Simulation summary

We ran transition-state theory with Eckart tunneling on ωB97M-V//ωB97X-D3(BJ) on the vapor-phase conversion of SiH2Cl2 and CH3 into SiHCl2 and CH4 by an abstraction mechanism and found that its log10 P_rxn (per collision, T = 100 °C, high-pressure limit) is -6.8, its log10 P_rxn (per collision, T = 200 °C, high-pressure limit) is -6.1, its log10 P_rxn (per collision, T = 300 °C, high-pressure limit) is -5.6 and its log10 P_rxn (per collision, T = 400 °C, high-pressure limit) is -5.2.
We ran transition-state theory on rev-vdW-DF2//r2SCAN+rVV10 on the reaction O-H* + Ti(NMe2)4 → O-Ti(NMe2)3* + HNMe2 (Ti(NMe2)4 = tetrakis(dimethylamido)titanium) on amorphous TiO2 with 4.1 OH per 100 Å² of surface (1.46 nm² slab cell, gas phase at 10 Pa) (remark: this method missed its lab check on sticking probabilities; an upper limit; no saddle was found; one patch of a glass that a learned potential made) and found that its log10 of the fraction of impinging molecules that react at 250 °C is 0.0.
When the gas-phase ligand exchange MoF6 + SiCl4 → MoClF5 + SiCl3F is calculated with transition-state theory with Eckart tunneling on ωB97M-V//ωB97X-D3(BJ) (remark: not checked against measurements), the log10 P_rxn (per collision, T = 100 °C, high-pressure limit) is -21.9, the log10 P_rxn (per collision, T = 200 °C, high-pressure limit) is -18.4, the log10 P_rxn (per collision, T = 300 °C, high-pressure limit) is -16.1 and the log10 P_rxn (per collision, T = 400 °C, high-pressure limit) is -14.4.
When the vapor-phase ligand metathesis of TaCl5 with Al(C2H5)3 giving Ta(C2H5)Cl4 and Al(C2H5)2Cl is calculated with transition-state theory with Eckart tunneling on ωB97M-V//ωB97X-D3(BJ) (remark: not checked against measurements; overstated, as the saddle lies below the reactants), the log10 P_rxn (per collision, T = 100 °C, high-pressure limit) is 0.0, the log10 P_rxn (per collision, T = 200 °C, high-pressure limit) is 0.0, the log10 P_rxn (per collision, T = 300 °C, high-pressure limit) is -0.5 and the log10 P_rxn (per collision, T = 400 °C, high-pressure limit) is -1.3.